Simulation summary

Task: estimate the r²SCAN result for the ordered Ti₂OsIr₂Ge₀.₇₅Si₁.₂₅ (10-14) surface (space group R3m) (remark: may be polar).
Answer: surface formation energy 2.20 J/m²

Q: What does r2SCAN+rVV10 give for intermetallic RbPt₃In₅Ga (space group R-3m)?
A: The magnetic moment is 0.00 μB/atom.

Q: What does r²SCAN give for a neutral missing O atom in thallium yttrium tungsten oxide Tl₃Y₃WO₁₂ (space group R3) (O-rich chemical potentials)?
A: The formation energy is 2.38 eV.

Task: estimate the HSE06 result for PbGaF7 (space group Imma).
Answer: theoretical direct gap E_g^dir 5.24 eV